First-principles data

1. Ni2Al3 [#164], 0.2 at.% excess Al: PBEsol + dilute-defect thermodynamics (remark: the same calculation in r2SCAN missed its lab check on diffusion in compounds; a lower path may exist) effective activation energy at 300 °C of diffusion by the Al antisite-vacancy pair, formation plus migration (along c) 2.83 eV, effective activation energy at 300 °C of diffusion by the Ni antisite-vacancy pair, formation plus migration (along c) 7.37 eV, effective activation energy at 300 °C of diffusion by the divacancy, formation plus migration (along c) 4.44 eV, effective activation energy at 300 °C of diffusion by the Ni interstitial, formation plus migration (along c) 5.82 eV